| Crystal | Space group | Theory | Result |
|---|---|---|---|
| BaMg3GeN4 | Cm | r2SCAN meta-GGA | longitudinal e_max 0.60 C m⁻²; maximum d33 over all directions 3.1 pC/N; maximum piezoelectric strain constant in shear 4.9 pC/N; abs(dh) 2.2 pC/N; highest longitudinal piezoelectric coefficient g 20.6 mV m/N; largest squared electromechanical coupling coefficient for thickness vibration 1.1 % |
| Sr2LaCu2GaO7 | Ima2 | r²SCAN and HSE06 | longitudinal e_max 0.67 C m⁻²; maximum d33 over all directions 4.0 pC/N; maximum piezoelectric strain constant in shear 6.6 pC/N; abs(dh) 0.4 pC/N; highest longitudinal piezoelectric coefficient g 27.0 mV m/N; largest squared electromechanical coupling coefficient for thickness vibration 1.3 % |
| Ag3VS4 | P-43m | r²SCAN+rVV10 and r²SCAN | longitudinal e_max 0.07 C m⁻²; maximum d33 over all directions 7.0 pC/N; maximum piezoelectric strain constant in shear 12.1 pC/N; abs(dh) 0.0 pC/N; highest longitudinal piezoelectric coefficient g 131 mV m/N; largest squared electromechanical coupling coefficient for thickness vibration 0.3 % |
| Ba3V2O3S4 | P63 | r²SCAN and PBEsol+U | longitudinal e_max 0.37 C m⁻²; maximum d33 over all directions 6.7 pC/N; maximum piezoelectric strain constant in shear 9.4 pC/N; abs(dh) 0.8 pC/N; highest longitudinal piezoelectric coefficient g 40.9 mV m/N; largest squared electromechanical coupling coefficient for thickness vibration 0.9 % |
| CdZn2S3 | Cc | r2SCAN meta-GGA | longitudinal e_max 0.25 C m⁻²; maximum d33 over all directions 3.1 pC/N; maximum piezoelectric strain constant in shear 5.4 pC/N; abs(dh) 0.2 pC/N; highest longitudinal piezoelectric coefficient g 38.9 mV m/N; largest squared electromechanical coupling coefficient for thickness vibration 0.6 % |
| CH5FO4PSc | P212121 | r²SCAN+rVV10 and r²SCAN | longitudinal e_max 0.12 C m⁻²; maximum d33 over all directions 2.2 pC/N; maximum piezoelectric strain constant in shear 6.0 pC/N; abs(dh) 0.0 pC/N; highest longitudinal piezoelectric coefficient g 38.1 mV m/N; largest squared electromechanical coupling coefficient for thickness vibration 0.3 % |
| Ag2GaAlO4 | I-4 | r2SCAN meta-GGA | longitudinal e_max 0.39 C m⁻²; maximum d33 over all directions 10.5 pC/N; maximum piezoelectric strain constant in shear 25.0 pC/N; abs(dh) 0.0 pC/N; highest longitudinal piezoelectric coefficient g 106 mV m/N; largest squared electromechanical coupling coefficient for thickness vibration 1.0 % |
| wurtzite AlP | P63mc | r2SCAN meta-GGA | longitudinal e_max 0.10 C m⁻²; maximum d33 over all directions 0.7 pC/N; maximum piezoelectric strain constant in shear 1.4 pC/N; abs(dh) 0.1 pC/N; highest longitudinal piezoelectric coefficient g 8.4 mV m/N; largest squared electromechanical coupling coefficient for thickness vibration 0.1 % |
| Ba3ZnTiWO9 | P63mc | r2SCAN meta-GGA | longitudinal e_max 0.32 C m⁻²; maximum d33 over all directions 3.0 pC/N; maximum piezoelectric strain constant in shear 7.0 pC/N; abs(dh) 1.5 pC/N; highest longitudinal piezoelectric coefficient g 13.9 mV m/N; largest squared electromechanical coupling coefficient for thickness vibration 0.3 % |
| Pb2ZrTiO6 | Cm | r2SCAN meta-GGA | longitudinal e_max 7.38 C m⁻²; abs(dh) 21.3 pC/N; highest longitudinal piezoelectric coefficient g 119 mV m/N; largest squared electromechanical coupling coefficient for thickness vibration 36.1 %; maximum thickness-shear electromechanical coupling coefficient k² 81.2 %; highest e31,f under substrate clamping 12.6 C m⁻² |
| SrAg2SnS4 | I222 | r2SCAN meta-GGA | longitudinal e_max 0.07 C m⁻²; maximum d33 over all directions 2.5 pC/N; maximum piezoelectric strain constant in shear 9.6 pC/N; abs(dh) 0.0 pC/N; highest longitudinal piezoelectric coefficient g 19.6 mV m/N; largest squared electromechanical coupling coefficient for thickness vibration 0.1 % |
| Li4Ta3NbO12 | R3 | r2SCAN meta-GGA | longitudinal e_max 4.28 C m⁻²; maximum d33 over all directions 23.4 pC/N; maximum piezoelectric strain constant in shear 46.6 pC/N; abs(dh) 4.4 pC/N; highest longitudinal piezoelectric coefficient g 49.2 mV m/N; largest squared electromechanical coupling coefficient for thickness vibration 18.5 % |
| Ag2CuAsS4 | I-4 | r2SCAN meta-GGA | longitudinal e_max 0.39 C m⁻²; abs(dh) 0.0 pC/N; highest e31,f under substrate clamping 0.53 C m⁻² |
| MoP2O8 | P21212 | r²SCAN+rVV10 and r²SCAN | longitudinal e_max 0.02 C m⁻²; maximum d33 over all directions 1.1 pC/N; maximum piezoelectric strain constant in shear 5.5 pC/N; abs(dh) 0.0 pC/N; highest longitudinal piezoelectric coefficient g 20.8 mV m/N; largest squared electromechanical coupling coefficient for thickness vibration 0.0 % |
| SnMoO4 | I41md | r²SCAN+U and HSE06 | longitudinal e_max 0.38 C m⁻²; maximum d33 over all directions 2.3 pC/N; maximum piezoelectric strain constant in shear 5.8 pC/N; abs(dh) 0.2 pC/N; highest longitudinal piezoelectric coefficient g 14.6 mV m/N; largest squared electromechanical coupling coefficient for thickness vibration 0.3 % |
| MgGa2Te2Se2 | C2 | r²SCAN+rVV10 and r²SCAN | longitudinal e_max 0.15 C m⁻²; maximum d33 over all directions 2.6 pC/N; maximum piezoelectric strain constant in shear 5.7 pC/N; abs(dh) 0.1 pC/N; highest longitudinal piezoelectric coefficient g 31.2 mV m/N; largest squared electromechanical coupling coefficient for thickness vibration 0.4 % |